Simulation summary

Calculations on Li$_5$NAt$_2$ [#71] with r²SCAN shifted to the HSE06 gap yield a direct optical absorption onset E$_{onset}$ at 1 μm⁻¹ of 2.94 eV, a calculated absorption onset energy minus bandgap of 0.18 eV, a direct optical absorption onset E$_{onset}$ at 10 μm⁻¹ of 3.81 eV, a direct absorption coefficient at 589 nm of 0.00 per μm and an ideal solar cell efficiency for a 0.5 μm thick absorber with direct absorption only of 4.9 %.

With r²SCAN+rVV10 shifted to the HSE06 gap, we obtain for Ca$_6$Br$_5$Cl$_7$ [#38] a direct optical absorption onset E$_{onset}$ at 1 μm⁻¹ of 6.62 eV, a calculated absorption onset energy minus bandgap of 0.38 eV, a direct optical absorption onset E$_{onset}$ at 10 μm⁻¹ of 6.95 eV, a direct absorption coefficient at 589 nm of 0.00 per μm and an ideal solar cell efficiency for a 0.5 μm thick absorber with direct absorption only of 0.0 %.

Calculations on Eu(OH)$_3$ [#176] with r²SCAN shifted to the HSE06 gap yield a direct optical absorption onset E$_{onset}$ at 1 μm⁻¹ of 3.37 eV, a calculated absorption onset energy minus bandgap of 0.08 eV, a direct optical absorption onset E$_{onset}$ at 10 μm⁻¹ of 3.47 eV, a direct absorption coefficient at 589 nm of 0.00 per μm and an ideal solar cell efficiency for a 0.5 μm thick absorber with direct absorption only of 1.8 %.

Calculations on RaLa2PtO5 [P4/mbm] with r²SCAN shifted to the HSE06 gap yield a direct optical absorption onset E$_{onset}$ at 1 μm⁻¹ of 4.03 eV, a calculated absorption onset energy minus bandgap of 0.30 eV, a direct optical absorption onset E$_{onset}$ at 10 μm⁻¹ of 4.22 eV, a direct absorption coefficient at 589 nm of 0.00 per μm and an ideal solar cell efficiency for a 0.5 μm thick absorber with direct absorption only of 0.0 %.

Calculations on LaTa2O5N [P21] with r²SCAN shifted to the HSE06 gap yield a direct optical absorption onset E$_{onset}$ at 1 μm⁻¹ of 3.84 eV, a calculated absorption onset energy minus bandgap of 0.19 eV, a direct optical absorption onset E$_{onset}$ at 10 μm⁻¹ of 4.18 eV, a direct absorption coefficient at 589 nm of 0.00 per μm and an ideal solar cell efficiency for a 0.5 μm thick absorber with direct absorption only of 0.2 %.

With r²SCAN shifted to the HSE06 gap, we obtain for RbNaSO$_4$ [#11] a direct optical absorption onset E$_{onset}$ at 1 μm⁻¹ of 8.77 eV, a calculated absorption onset energy minus bandgap of 1.74 eV, a direct optical absorption onset E$_{onset}$ at 10 μm⁻¹ of 9.27 eV, a direct absorption coefficient at 589 nm of 0.00 per μm and an ideal solar cell efficiency for a 0.5 μm thick absorber with direct absorption only of 0.0 %.

Calculations on Na2SiO3 [Cmc21] with r²SCAN shifted to the HSE06 gap yield a direct optical absorption onset E$_{onset}$ at 1 μm⁻¹ of 6.53 eV, a calculated absorption onset energy minus bandgap of 0.78 eV, a direct optical absorption onset E$_{onset}$ at 10 μm⁻¹ of 7.37 eV, a direct absorption coefficient at 589 nm of 0.00 per μm and an ideal solar cell efficiency for a 0.5 μm thick absorber with direct absorption only of 0.0 %.

With r²SCAN+rVV10 shifted to the HSE06 gap, we obtain for YOAt [#129] a direct optical absorption onset E$_{onset}$ at 1 μm⁻¹ of 4.07 eV, a calculated absorption onset energy minus bandgap of 0.46 eV, a direct optical absorption onset E$_{onset}$ at 10 μm⁻¹ of 4.42 eV, a direct absorption coefficient at 589 nm of 0.00 per μm and an ideal solar cell efficiency for a 0.5 μm thick absorber with direct absorption only of 0.0 %.

With r²SCAN shifted to the HSE06 gap, we obtain for Rb$_2$Be$_3$S$_4$ (rubidium beryllium sulfide) [#72] a direct optical absorption onset E$_{onset}$ at 1 μm⁻¹ of 5.21 eV, a calculated absorption onset energy minus bandgap of 0.86 eV, a direct optical absorption onset E$_{onset}$ at 10 μm⁻¹ of 5.80 eV, a direct absorption coefficient at 589 nm of 0.00 per μm and an ideal solar cell efficiency for a 0.5 μm thick absorber with direct absorption only of 0.0 %.

Calculations on C$_9$H$_{12}$N$_6$OS [#2] with r²SCAN+rVV10 shifted to the HSE06 gap yield a direct optical absorption onset E$_{onset}$ at 1 μm⁻¹ of 4.29 eV, a calculated absorption onset energy minus bandgap of 0.03 eV, a direct optical absorption onset E$_{onset}$ at 10 μm⁻¹ of 4.33 eV, a direct absorption coefficient at 589 nm of 0.00 per μm and an ideal solar cell efficiency for a 0.5 μm thick absorber with direct absorption only of 0.0 %.

With r²SCAN+rVV10 shifted to the HSE06 gap, we obtain for AlH$_5$C$_6$OCl$_2$ [#2] a direct optical absorption onset E$_{onset}$ at 1 μm⁻¹ of 5.36 eV, a calculated absorption onset energy minus bandgap of 0.65 eV, a direct optical absorption onset E$_{onset}$ at 10 μm⁻¹ of 5.54 eV, a direct absorption coefficient at 589 nm of 0.00 per μm and an ideal solar cell efficiency for a 0.5 μm thick absorber with direct absorption only of 0.0 %.

With r²SCAN+U+rVV10 shifted to the HSE06 gap, we obtain for HgCoCl$_4$ (mercury cobalt chloride) [#112] a direct optical absorption onset E$_{onset}$ at 1 μm⁻¹ of 3.66 eV, a calculated absorption onset energy minus bandgap of 0.34 eV, a direct optical absorption onset E$_{onset}$ at 10 μm⁻¹ of 4.38 eV, a direct absorption coefficient at 589 nm of 0.00 per μm and an ideal solar cell efficiency for a 0.5 μm thick absorber with direct absorption only of 0.6 %.

With r²SCAN+U shifted to the HSE06 gap, we obtain for NaCr(SO$_4$)$_2$ [#12] a direct optical absorption onset E$_{onset}$ at 1 μm⁻¹ of 5.01 eV, a calculated absorption onset energy minus bandgap of 0.11 eV, a direct optical absorption onset E$_{onset}$ at 10 μm⁻¹ of 5.65 eV, a direct absorption coefficient at 589 nm of 0.00 per μm and an ideal solar cell efficiency for a 0.5 μm thick absorber with direct absorption only of 0.0 %.

Calculations on C32H34Cl4O6W2 [P-1] with r²SCAN+rVV10 shifted to the HSE06 gap yield a direct optical absorption onset E$_{onset}$ at 1 μm⁻¹ of 3.06 eV, a calculated absorption onset energy minus bandgap of 0.02 eV, a direct optical absorption onset E$_{onset}$ at 10 μm⁻¹ of 3.11 eV, a direct absorption coefficient at 589 nm of 0.00 per μm and an ideal solar cell efficiency for a 0.5 μm thick absorber with direct absorption only of 3.1 %.

Calculations on LiPbNpCl6 [P-31c] with r²SCAN+rVV10 shifted to the HSE06 gap yield a direct optical absorption onset E$_{onset}$ at 1 μm⁻¹ of 4.29 eV, a calculated absorption onset energy minus bandgap of 0.64 eV, a direct optical absorption onset E$_{onset}$ at 10 μm⁻¹ of 4.50 eV, a direct absorption coefficient at 589 nm of 0.00 per μm and an ideal solar cell efficiency for a 0.5 μm thick absorber with direct absorption only of 0.1 %.

With r²SCAN+rVV10 shifted to the HSE06 gap, we obtain for RbCuCl$_2$ (rubidium copper chloride) [#166] a direct optical absorption onset E$_{onset}$ at 1 μm⁻¹ of 5.58 eV, a calculated absorption onset energy minus bandgap of 0.76 eV, a direct optical absorption onset E$_{onset}$ at 10 μm⁻¹ of 5.97 eV, a direct absorption coefficient at 589 nm of 0.00 per μm and an ideal solar cell efficiency for a 0.5 μm thick absorber with direct absorption only of 0.0 %.

With r²SCAN shifted to the HSE06 gap, we obtain for CaS (calcium sulfide) [#194] a direct optical absorption onset E$_{onset}$ at 1 μm⁻¹ of 4.32 eV, a calculated absorption onset energy minus bandgap of 0.65 eV, a direct optical absorption onset E$_{onset}$ at 10 μm⁻¹ of 4.55 eV, a direct absorption coefficient at 589 nm of 0.00 per μm and an ideal solar cell efficiency for a 0.5 μm thick absorber with direct absorption only of 0.0 %.

With r²SCAN+rVV10 shifted to the HSE06 gap, we obtain for Ce(H$_2$PO$_2$)$_3$·H$_2$O [#2] a direct optical absorption onset E$_{onset}$ at 1 μm⁻¹ of 6.12 eV, a calculated absorption onset energy minus bandgap of 1.55 eV, a direct optical absorption onset E$_{onset}$ at 10 μm⁻¹ of 9.29 eV, a direct absorption coefficient at 589 nm of 0.00 per μm and an ideal solar cell efficiency for a 0.5 μm thick absorber with direct absorption only of 0.0 %.

Calculations on RbK3As2O5 [Cm] with r²SCAN shifted to the HSE06 gap yield a direct optical absorption onset E$_{onset}$ at 1 μm⁻¹ of 4.64 eV, a calculated absorption onset energy minus bandgap of 0.09 eV, a direct optical absorption onset E$_{onset}$ at 10 μm⁻¹ of 4.81 eV, a direct absorption coefficient at 589 nm of 0.00 per μm and an ideal solar cell efficiency for a 0.5 μm thick absorber with direct absorption only of 0.0 %.

Calculations on FrTlCl$_2$ (francium thallium chloride) [#166] with r²SCAN+rVV10 shifted to the HSE06 gap yield a direct optical absorption onset E$_{onset}$ at 1 μm⁻¹ of 4.64 eV, a calculated absorption onset energy minus bandgap of 0.44 eV, a direct optical absorption onset E$_{onset}$ at 10 μm⁻¹ of 5.17 eV, a direct absorption coefficient at 589 nm of 0.00 per μm and an ideal solar cell efficiency for a 0.5 μm thick absorber with direct absorption only of 0.0 %.

Calculations on C$_7$H$_9$BrClNO$_4$ [#2] with r²SCAN+rVV10 shifted to the HSE06 gap yield a direct optical absorption onset E$_{onset}$ at 1 μm⁻¹ of 5.21 eV, a calculated absorption onset energy minus bandgap of 0.25 eV, a direct optical absorption onset E$_{onset}$ at 10 μm⁻¹ of 5.26 eV, a direct absorption coefficient at 589 nm of 0.00 per μm and an ideal solar cell efficiency for a 0.5 μm thick absorber with direct absorption only of 0.0 %.

With r²SCAN+rVV10 shifted to the HSE06 gap, we obtain for C$_{10}$H$_{10}$FNO$_3$S [#2] a direct optical absorption onset E$_{onset}$ at 1 μm⁻¹ of 2.94 eV, a calculated absorption onset energy minus bandgap of 0.10 eV, a direct optical absorption onset E$_{onset}$ at 10 μm⁻¹ of 3.24 eV, a direct absorption coefficient at 589 nm of 0.00 per μm and an ideal solar cell efficiency for a 0.5 μm thick absorber with direct absorption only of 4.9 %.

Calculations on SmP3O9 [C2221] with r²SCAN shifted to the HSE06 gap (remark: 4f levels left out) yield a direct optical absorption onset E$_{onset}$ at 1 μm⁻¹ of 7.98 eV, a calculated absorption onset energy minus bandgap of 0.45 eV, a direct optical absorption onset E$_{onset}$ at 10 μm⁻¹ of 8.49 eV, a direct absorption coefficient at 589 nm of 0.00 per μm and an ideal solar cell efficiency for a 0.5 μm thick absorber with direct absorption only of 0.0 %.

Calculations on K$_3$Tl$_5$Br$_8$ (potassium thallium bromide) [#166] with r²SCAN+rVV10 shifted to the HSE06 gap yield a direct optical absorption onset E$_{onset}$ at 1 μm⁻¹ of 3.28 eV, a calculated absorption onset energy minus bandgap of 0.05 eV, a direct optical absorption onset E$_{onset}$ at 10 μm⁻¹ of 4.26 eV, a direct absorption coefficient at 589 nm of 0.00 per μm and an ideal solar cell efficiency for a 0.5 μm thick absorber with direct absorption only of 2.2 %.

Calculations on KSeO3F [P-3m1] with r²SCAN shifted to the HSE06 gap yield a direct optical absorption onset E$_{onset}$ at 1 μm⁻¹ of 6.47 eV, a calculated absorption onset energy minus bandgap of 0.79 eV, a direct optical absorption onset E$_{onset}$ at 10 μm⁻¹ of 7.23 eV, a direct absorption coefficient at 589 nm of 0.00 per μm and an ideal solar cell efficiency for a 0.5 μm thick absorber with direct absorption only of 0.0 %.

Calculations on Li$_2$PbMnBr$_6$ (lithium lead manganese bromide) [#146] with r²SCAN+U+rVV10 shifted to the HSE06 gap yield a direct optical absorption onset E$_{onset}$ at 1 μm⁻¹ of 4.40 eV, a calculated absorption onset energy minus bandgap of 0.15 eV, a direct optical absorption onset E$_{onset}$ at 10 μm⁻¹ of 4.55 eV, a direct absorption coefficient at 589 nm of 0.00 per μm and an ideal solar cell efficiency for a 0.5 μm thick absorber with direct absorption only of 0.0 %.

With r²SCAN+rVV10 shifted to the HSE06 gap, we obtain for C$_7$H$_{13}$ClN$_2$O [#2] a direct optical absorption onset E$_{onset}$ at 1 μm⁻¹ of 4.37 eV, a calculated absorption onset energy minus bandgap of 0.17 eV, a direct optical absorption onset E$_{onset}$ at 10 μm⁻¹ of 4.37 eV, a direct absorption coefficient at 589 nm of 0.00 per μm and an ideal solar cell efficiency for a 0.5 μm thick absorber with direct absorption only of 0.0 %.

Calculations on SnS$_2$O$_6$F$_2$ [#14] with r²SCAN+rVV10 shifted to the HSE06 gap yield a direct optical absorption onset E$_{onset}$ at 1 μm⁻¹ of 5.81 eV, a calculated absorption onset energy minus bandgap of 0.19 eV, a direct optical absorption onset E$_{onset}$ at 10 μm⁻¹ of 5.98 eV, a direct absorption coefficient at 589 nm of 0.00 per μm and an ideal solar cell efficiency for a 0.5 μm thick absorber with direct absorption only of 0.0 %.

With r²SCAN+rVV10 shifted to the HSE06 gap, we obtain for LiCSO3F3 [P21/c] a direct optical absorption onset E$_{onset}$ at 1 μm⁻¹ of 9.21 eV, a calculated absorption onset energy minus bandgap of 0.54 eV, a direct optical absorption onset E$_{onset}$ at 10 μm⁻¹ of 9.65 eV, a direct absorption coefficient at 589 nm of 0.00 per μm and an ideal solar cell efficiency for a 0.5 μm thick absorber with direct absorption only of 0.0 %.

With r²SCAN shifted to the HSE06 gap + SOC, we obtain for BiTa$_7$O$_{19}$ (bismuth tantalum oxide) [#188] a direct optical absorption onset E$_{onset}$ at 1 μm⁻¹ of 4.18 eV, a calculated absorption onset energy minus bandgap of 0.05 eV, a direct optical absorption onset E$_{onset}$ at 10 μm⁻¹ of 4.29 eV, a direct absorption coefficient at 589 nm of 0.00 per μm and an ideal solar cell efficiency for a 0.5 μm thick absorber with direct absorption only of 0.0 %.

With r²SCAN+rVV10 shifted to the HSE06 gap, we obtain for NaI·H$_2$O [#51] a direct optical absorption onset E$_{onset}$ at 1 μm⁻¹ of 4.95 eV, a calculated absorption onset energy minus bandgap of 0.20 eV, a direct optical absorption onset E$_{onset}$ at 10 μm⁻¹ of 5.67 eV, a direct absorption coefficient at 589 nm of 0.00 per μm and an ideal solar cell efficiency for a 0.5 μm thick absorber with direct absorption only of 0.0 %.

Calculations on Fr2OsO2F4 [C2/m] with r²SCAN shifted to the HSE06 gap yield a direct optical absorption onset E$_{onset}$ at 1 μm⁻¹ of 3.33 eV, a calculated absorption onset energy minus bandgap of 0.17 eV, a direct optical absorption onset E$_{onset}$ at 10 μm⁻¹ of 5.66 eV, a direct absorption coefficient at 589 nm of 0.00 per μm and an ideal solar cell efficiency for a 0.5 μm thick absorber with direct absorption only of 1.0 %.